DFT results

Q: What does r2SCAN give for Al replacing Zn (Al_{Zn}) in ZnNi2Se4 (#141) (1/4 substitution)?
A: The lattice constant a is 7.223 Å, the lattice constant c is 10.24 Å, the mean distance from the doped site to its 4 nearest neighbours is 2.412 Å and the change in volume per atom is 0.353 %.

Task: estimate the HSE06 result for BeCd2Zn5Te8 (#160).
Answer: lattice constant a 4.369 Å and lattice constant c 86.24 Å

Q: What does r2SCAN give for Ru replacing Ir (Ru_{Ir}) (site 2 of 4) in La3Ir8In (#8) (1/24 substitution)?
A: The lattice constant a is 9.391 Å, the lattice constant b is 5.429 Å, the lattice constant c is 9.408 Å, the mean distance from the doped site to its 6 nearest neighbours is 2.705 Å and the change in volume per atom is 0.041 %.

Q: What does r2SCAN give for P replacing S (P_{S}) (site 1 of 2) in Zn3S2Se (#186) (1/16 substitution)?
A: The lattice constant a is 3.862 Å, the lattice constant c is 19.15 Å, the mean distance from the doped site to its 4 nearest neighbours is 2.308 Å and the change in volume per atom is -0.004 %.

Task: estimate the r2SCAN result for Cu replacing Ga (Cu_{Ga}) (site 2 of 2) in β-digallium triselenide (#9) (1/12 substitution).
Answer: lattice constant a 6.727 Å, lattice constant b 11.75 Å, lattice constant c 6.592 Å, mean distance from the doped site to its 4 nearest neighbours 2.404 Å and change in volume per atom -1.539 %

Q: What does PBEsol give for Fe5Co2Ni (I4/mmm)?
A: The lattice constant a is 5.613 Å and the lattice constant c is 5.605 Å.

Task: estimate the r2SCAN+D3(BJ) result for Sb replacing S (Sb_{S}) in sulphur trioxide (#14) (1/8 substitution).
Answer: lattice constant a 5.972 Å, lattice constant b 4.124 Å, lattice constant c 9.061 Å, mean distance from the doped site to its 2 nearest neighbours 1.848 Å and change in volume per atom 1.524 %

Task: estimate the PBEsol result for SrVP2O8 (#12).
Answer: lattice constant a 7.991 Å, lattice constant b 5.196 Å and lattice constant c 7.301 Å

Task: estimate the r2SCAN result for Zn substituting for Ge in NbGe2 (P3212) (1 in 18).
Answer: lattice constant a 4.970 Å, lattice constant c 6.791 Å, mean distance from the doped site to its 10 nearest neighbours 2.786 Å and change in volume per atom -0.151 %

Task: estimate the r2SCAN result for Ca2Ru3CoB4 (P-4m2).
Answer: lattice constant a 3.892 Å and lattice constant c 9.791 Å

Task: estimate the r2SCAN result for W replacing Ta (W_{Ta}) in Bi3TaO7 (#20) (1/4 substitution).
Answer: lattice constant a 7.872 Å, lattice constant b 10.95 Å, lattice constant c 7.629 Å, mean distance from the doped site to its 6 nearest neighbours 1.977 Å and change in volume per atom 0.421 %

Q: What does r2SCAN give for Cu replacing Co (Cu_{Co}) in FrCoF3 (#194) (1/6 substitution)?
A: The lattice constant a is 6.391 Å, the lattice constant c is 5.267 Å and the change in volume per atom is -0.849 %.

Q: What does HSE06 give for SrGeH6 (#166)?
A: The lattice constant a is 6.740 Å, the lattice constant c is 6.310 Å, the density is 3.337 g/cm³, the mean distance to the nearest neighbour is 1.780 Å and the mean distance from Ge to its 6 nearest neighbours is 1.673 Å.

Q: What does r2SCAN give for BaIr2Sn2 (#67)?
A: The lattice constant a is 6.491 Å, the lattice constant b is 6.502 Å and the lattice constant c is 11.03 Å.

Q: What does r2SCAN+D3(BJ) give for Ca replacing Sb (Ca_{Sb}) (3-fold site) in Sb2AsS2 (#12) (1/12 substitution)?
A: The lattice constant a is 10.69 Å, the lattice constant b is 3.931 Å, the lattice constant c is 12.33 Å, the mean distance from the doped site to its 3 nearest neighbours is 2.943 Å and the change in volume per atom is -1.092 %.

Q: What does r2SCAN give for Ta4Al5 (#139)?
A: The lattice constant a is 8.823 Å and the lattice constant c is 3.776 Å.

Q: What does r2SCAN give for PtSi3P2 (#1)?
A: The lattice constant a is 4.867 Å, the lattice constant b is 5.501 Å and the lattice constant c is 8.106 Å.

Q: What does HSE06 give for BaSc2Se4O12 (#2)?
A: The lattice constant a is 5.359 Å, the lattice constant b is 7.238 Å and the lattice constant c is 7.971 Å.

Task: estimate the PBEsol result for F replacing O (F_{O}) (3-fold site) in fergusonite gadolinium niobate (1/16 substitution).
Answer: lattice constant a 6.962 Å, lattice constant b 11.03 Å, lattice constant c 5.083 Å, mean distance from the doped site to its nearest neighbour 2.111 Å and change in volume per atom 0.386 %

Q: What does r2SCAN give for Ru2RhCo3Al6 (#1)?
A: The lattice constant a is 2.936 Å, the lattice constant b is 6.479 Å and the lattice constant c is 8.196 Å.

Q: What does r2SCAN give for Ag replacing Rh (Ag_{Rh}) (11-fold site) in ZrRh5Si (#123) (1/20 substitution)?
A: The lattice constant a is 3.967 Å, the lattice constant c is 6.688 Å, the mean distance from the doped site to its 2 nearest neighbours is 2.498 Å and the change in volume per atom is 0.777 %.

Q: What does HSE06 give for Lu replacing Y (Lu_{Y}) (6-fold site) in Y7CoI12 (#148) (x_Lu = 14.3%)?
A: The lattice constant a is 15.54 Å, the lattice constant c is 10.84 Å, the mean distance from the doped site to its 6 nearest neighbours is 2.983 Å and the change in volume per atom is -0.485 %.

Task: estimate the r2SCAN result for CaY2GaO (#123).
Answer: lattice constant a 4.713 Å, lattice constant c 4.671 Å, density 4.859 g/cm³, mean distance to the nearest neighbour 2.540 Å and mean distance from Ga to its 12 nearest neighbours 3.323 Å

Q: What does r2SCAN give for Mg replacing Ga (Mg_{Ga}) (site 3 of 3) in Ga3AlP2Sb2 (#6) (1/12 substitution)?
A: The lattice constant a is 6.754 Å, the lattice constant b is 4.047 Å, the lattice constant c is 7.161 Å, the mean distance from the doped site to its 4 nearest neighbours is 2.605 Å and the change in volume per atom is 0.737 %.